Calculated properties

Compound; Case; Theory; Remark; Saddle-point energy relative to the initial site, ZPE not included [eV]
outward diffusion of O at the Ru/Si-terminated CsCl-type RuSi(110) surface; the most weakly bound atom of an adsorbed layer of 9.6 O atoms/nm² (7 per cell), with the others left on the surface, from its most stable site up to 2.15 Å deep to that on the surface; RPBE on rescaled rev-vdW-DF2 geometries; "not checked against measurements; the layer reconstructs the surface, and other reconstructions may be lower; a whole plane shifted sideways, so it may depend on the slab's size; metastable, as a structure with another adatom moved lies lower; the saddle leads to a state with another adatom moved; not the effective barrier, as the route passes a lower minimum that would trap the atom"; 0.09
F penetration into stepped Rh(211); θ_F = 5.6 nm⁻² (4 atoms/cell), least-bound atom, IS: lowest subsurface minimum at depth ≤ 2.15 Å, FS: lowest minimum at depth 2.15–4.3 Å, rest of the adlayer still adsorbed; RPBE on rescaled rev-vdW-DF2 geometries; "not checked against measurements; metastable, as a structure with a displaced host atom lies lower; the saddle leads to a state with a displaced host atom; not the effective barrier, as the route passes a lower minimum that would trap the atom"; 0.49
near-surface P out-diffusion in tetragonal WSi₂(112) (Si-terminated); absorbed P (up to 2.15 Å deep) to adsorbed, each in its lowest-energy site, 1.2 atoms/nm²; r2SCAN+rVV10 on rescaled rev-vdW-DF2 geometries; "not checked against measurements; a host atom moved far off its site; metastable, as a structure with a displaced host atom lies over 1 eV lower; the saddle leads to a state with a displaced host atom; not the effective barrier, as the route passes a lower minimum that would trap the atom"; 0.18
outward transport of fluorine atoms at the Al₃Ti (110) facet terminated by aluminum; 5.7 fluorine adatoms per square nanometer (4 per cell), all left on the surface but the most weakly bound, which reaches its best buried site no deeper than 2.15 Å from its best site 2.15 to 5 Å down; BEEF-vdW on rescaled rev-vdW-DF2 geometries; "not checked against measurements; not the effective barrier, as the route passes a lower minimum that would trap the atom"; 0.06